First-principles data

RPA@r2SCAN predicts that C4HfTi3 (space group Pm-3m, #221) has a formation enthalpy of -0.89 eV atom⁻¹.
AM05 gives Al2Cu2Rh (space group P3m1, #156) a formation enthalpy of -0.33 eV atom⁻¹.
DFT-PBEsol predicts that blue gold (AuIn2) (-0.75% uniaxial strain along [110]) (remark: without LO-TO splitting) has a highest-frequency Γ mode without LO–TO splitting of 121 cm^-1.
DFT-HSE06 gives In3Sc2Y (space group P4/mmm, #123) a calculated band gap Eg of 0.00 eV.
MACE-MPA-0 (machine-learned potential) gives AsGe2Pb2Sb3Sr2 (space group Cm, #8) a S-wave velocity of the polycrystalline material of 1.499 km/s and an elastic-constant Debye temperature TD of 157.8 K.
DFT-HSE06 gives strontium scandate (space group Fd-3m, #227) a calculated lowest direct bandgap of 5.729 eV.
DFT-PBEsol predicts that GaSeZr (space group P4/nmm, #129) has a N(E) within ~0.2 eV of EF of 0.501 states/eV per atom.
DFT-r2SCAN gives RbAgC2 (space group P4/mmm) (on the lattice of KAgC2) a calculated lowest direct bandgap of 2.748 eV.
DFT-HSE06 gives C4GeSi3Ta2 (space group I-4m2, #119) a formation enthalpy of 0.28 eV atom⁻¹.
DFT-HSE06 predicts that AgMgY2 (space group P4/mmm, #123) has a bulk modulus B0 of 52 GPa.
PET-OMat-S (machine-learned potential) gives AuNi5 (space group P4/mmm, #123) (remark: without LO-TO splitting) a highest-frequency Γ mode without LO–TO splitting of 268 cm^-1.
DFT-PBEsol predicts that BiTaTi2 (space group P4/mmm, #123) has an atomic volume of 18.3 Å³/atom.
SevenNet-l3i5 (machine-learned potential) gives WMoIrPt (space group Pmmm) a bulk modulus B0 of 308 GPa.
DFT-r2SCAN gives AlCo2Ni (space group P4/mmm, #123) (-3% uniaxial strain along [110], other dimensions held) a calculated band gap Eg of 0.00 eV.
PBEsol+DMFT gives CuRh (space group P4/mmm, #123) a maximum long-time d-shell magnetic moment in the paramagnetic phase of 0.304 Bohr magnetons, a largest instantaneous d-shell moment m_inst of 1.267 Bohr magnetons and a quasi-particle mass in units of the bare band mass of 1.382.
DFT-r2SCAN gives Co2HfSi2 (space group I4/mmm, #139) (+3% biaxial strain in the (100) plane) an EPC constant λ of 0.239 and an electron mean free path at 300 K of 9.730 nm.